We ran r2SCAN+rVV10 on polar orthorhombic (Pca21) Hf0.5Zr0.5O2 (clamped to the polar phase's (001) plane at -3% biaxial strain, in its own lowest orientation, one quasi-random Hf16Zr16O64 cell) and found that its effective coordination number of Hf is 6.8, its mean bond length of Hf is 2.125 Å, its effective coordination number of Zr is 6.8, its mean bond length of Zr is 2.137 Å, its effective coordination number of O is 3.4 and its mean bond length of O is 2.129 Å.